First-principles data

Within HSE, a hexagonal titanium tin antimonide Ti6SnSb2(10-10) slab [P-62m] (12.4 Å thick film) is found to have a calculated band gap of 0.00 eV. Within HISS+SOC, an orthorhombic Ca2CdAsBi(100) slab [Cmc21] (6.7 Å thick film) is found to have a calculated band gap of 0.40 eV. Within HSE, tetragonal MgLa2Y intermetallic [I-4m2] is found to have a calculated band gap of 0.00 eV. The (101) surface of MoPt5Cu4 [P4/mmm] (10.9 Å film) was studied in AM05, where its calculated band gap equals 0.00 eV. The (001) face of monoclinic SrCa4Ag2 intermetallic [P21/m] (8.2 Å thick film) was studied in LDA, where its calculated band gap equals 0.00 eV. Within PBEsol+D3(BJ), an orthorhombic potassium lithium gallium arsenide K2LiGaAs2(110) slab [Cmce] (14.4 Å thick film) is found to have a calculated band gap of 0.89 eV. a trigonal rhodium germanide RhGe4(10-10) slab [P3121] (3.6 Å thick film) was studied in HISS, where its calculated band gap equals 0.00 eV. Experiment gives bulk RhGe4 (hexagonal, P3121) a band gap of 0 eV (a metal, no gap). Within rVV10, rhombohedral hafnium zirconium vanadium telluride HfZrVTe6 [R3] is found to have a calculated band gap of 0.00 eV. an orthorhombic LiCNS(010) slab [Pnma] (3.6 Å thick film) was studied in N12-SX, where its calculated band gap equals 5.82 eV. Within r2SCAN+rVV10+SOC, a free-standing 2D crystal of orthorhombic InSbTe3 [Pnma] (number of layers: 4) is found to have a calculated band gap of 0.57 eV. Within HISS, the (11-20) surface of ZnInAsSe [R3m] (12.5 Å film) is found to have a calculated band gap of 2.05 eV. The (100) surface of Pb4SnTe5 [I4/mmm] (9.1 Å film) was studied in HSE, where its calculated band gap equals 1.10 eV. When Pb0.8Sn0.2Te (alloy, Fm-3m) is measured, the band gap is 0.21 eV (300 K, p-type, electrolyte contact, near-surface region, capacitance-voltage extrapolation). Within HSE, the (100) surface of BaPd2InGe [P4/nmm] (9.0 Å film) is found to have a calculated band gap of 0.00 eV. Li4GeO4 [Cmcm] was studied in evGW0@r2SCAN, where its calculated band gap equals 7.51 eV. Within HSE, a slab model of the (110) surface of FeCoZn intermetallic (around 10 angstroms thick, outermost cobalt swapped out for nickel) is found to have a calculated band gap of 0.00 eV. Within HSE, tetragonal hafnium aluminum phosphide Hf4AlP [P4/mcc] is found to have a calculated band gap of 0.00 eV. CdBiAsO5 [P-1] was studied in HSE, where its calculated band gap equals 4.40 eV. Within r2SCAN+rVV10, the (001) surface of CaMg4Pd2 [P42/mnm] (11.0 Å film) is found to have a calculated band gap of 0.00 eV. rhombohedral ordered Mg0.5Zn0.375Hg0.125F [R-3m] was studied in r²SCAN, where its calculated band gap equals 0.00 eV. Within GGA-PBEsol, a slab model of the (010) surface of ScPdAu4 intermetallic (~9 Å thick, indexed on the ordered crystal's axes) is found to have a calculated band gap of 0.00 eV. a monoclinic Sr2ZnPAs(100) slab [P21/m] (21.1 Å thick film) was studied in HSE, where its calculated band gap equals 1.10 eV. Within HSEsol, orthorhombic germanium(II) oxide (GeO) [Pca21] is found to have a calculated band gap of 2.64 eV. The (100) face of tetragonal NbRuNiAl intermetallic [I-4m2] (6.0 Å thick film) was studied in HSE, where its calculated band gap equals 0.00 eV. The (001) surface of Sb5Se8 [F-43m] (17.5 Å film) was studied in GGA-PBEsol, where its calculated band gap equals 0.00 eV.